Simulation summary

Within AK13, GaTaO$_4$ (Cmmm) is found to have a calculated smallest valence-to-conduction band gap at the same k-point of 2.722 eV.